Calculated properties

crystal & space group & case & functional & result \\
\hline
Ta$_{4}$O & P2/c, No. 13 & - & PBEsol & volume 15.2 Å³ per atom \\
LaZnSb$_{2}$ & P2$_{1}$/c, No. 14 & (010) facet & r2SCAN+rVV10 & surface energy 0.73 J m-2 \\
Cs$_{2}$PdC$_{2}$ & P$\bar{3}$m1, No. 164 & - & r²SCAN & formation enthalpy -0.05 eV atom⁻¹ \\
Ti$_{5}$O$_{9}$ & C2/m, No. 12 & spin-orbit: if heavy & linear response in r2SCAN & λ 0.59 \\
LiSc$_{7}$B$_{8}$O$_{4}$ & P$\bar{3}$m1, No. 164 & (0001) facet & r²SCAN & vacuum work function 1.14 eV \\
CaTa$_{2}$O$_{4}$ & Pbcm, No. 57 & - & HSE06 & formation enthalpy -2.76 eV atom⁻¹ \\
V$_{2}$Ir$_{2}$Ge$_{9}$ & Imm2, No. 44 & - & r²SCAN & calculated band gap 0.15 eV \\
Cu$_{2}$HgSiTe$_{3}$S & Cm, No. 8 & - & r2SCAN+rVV10 & κ$_{L}$ along a at 300 K (BTE, r2SCAN) 1.47 W/(m K); b-axis lattice thermal conductivity at 300 K from the Boltzmann transport equation with r2SCAN 1.37 W/(m K); c-axis phonon thermal conductivity κ$_{ph}$ at T = 300 K (Boltzmann transport equation, r²SCAN meta-GGA) 1.22 W/(m K); phonon mean free path at 50% cumulative lattice thermal conductivity at 300 K (BTE, r2SCAN) 27.5 nm; isotope-pure κ$_{ph}$ at T = 300 K, averaged over directions (BTE, r2SCAN) 1.30 W/(m K); fractional four-phonon contribution to the inverse lifetime of heat-carrying phonons at 300 K from Boltzmann transport theory at the r2SCAN level 21.1 % \\